Q: What does DFT (PBEsol) give for Au-site Pd (PdAu) in NiAu₃As₈ [#148] (doped with 8.33% palladium)?
A: The N(E) within ~0.4 eV of EF is 0.405 states/eV per atom.

Task: estimate the HSE06 hybrid DFT result for Y2TaPd9 [P4/mmm].
Answer: N(E) within ~0.4 eV of EF 0.123 states/eV per atom

Task: estimate the r2SCAN+SOC result for La₂Ru₂SnSi [#99].
Answer: N(E) within ~0.4 eV of EF 0.688 states/eV per atom

Q: What does DFT (PBEsol) give for LaScNiP2 [P63mc] (remark: doubtful: the average over energy may be far from the value at the Fermi level itself, and can even change the other way)?
A: The N(E) within ~0.4 eV of EF is 0.257 states/eV per atom.

Q: What does HSE06 hybrid DFT give for Sb substituting for Si in YCuSi [Pmmm] (1 in 8)?
A: The N(E) within ~0.4 eV of EF is 0.363 states/eV per atom.

Task: estimate the r2SCAN meta-GGA result for HfZrBi [#62].
Answer: N(E) within ~0.4 eV of EF 0.697 states/eV per atom

Q: What does HISS+SOC give for Pt₂AgGe [#12]?
A: The N(E) within ~0.4 eV of EF is 0.253 states/eV per atom.

Q: What does DFT (PBEsol) give for a neutral Sc vacancy (Vac_Sc) in ScZnVO₄ [#74] (supercell of 28 atoms)?
A: The N(E) within ~0.4 eV of EF is 0.332 states/eV per atom, the spin polarization near the Fermi level is 88.45 % and the total spin magnetic moment of the cell is 4.99 μB.

Task: estimate the HSE06 hybrid DFT result for a neutral Ti vacancy (VTi) (14-fold site) in Ti₃Fe [#63] (supercell of 24 atoms).
Answer: N(E) within ~0.4 eV of EF 0.780 states/eV per atom

Q: What does AM05 give for Zr₄GaSnN₂ [#187]?
A: The N(E) within ~0.4 eV of EF is 0.418 states/eV per atom.

Task: estimate the DFT-LDA result for ZrTiIr₂Co₂Zn₂ [#115] (remark: doubtful: the average over energy may be far from the value at the Fermi level itself, and can even change the other way).
Answer: N(E) within ~0.4 eV of EF 0.411 states/eV per atom

Task: estimate the r2SCAN+SOC result for Ta-site Cd (CdTa) (site 2 of 2) in 4Hb-TaS₂ (1 of 12 replaced).
Answer: N(E) within ~0.4 eV of EF 0.447 states/eV per atom